Simulation summary

According to LDA, WMoN2 (space group P-3m1) (biaxially strained by -0.5% in the (0001) plane) has a density of states within about 0.2 eV of the Fermi level of 0.416 states/eV per atom and a mean Fermi velocity of 7.699 10⁵ m/s.

According to PBEsol, TiW3 (space group C2/m) (+2% uniaxial deformation along [010], cell otherwise fixed) has a density of states within about 0.2 eV of the Fermi level of 0.703 states/eV per atom, an energy relative to the unstrained cell of 7.082 meV/atom and a uniaxial stress, positive in tension of 7.371 GPa.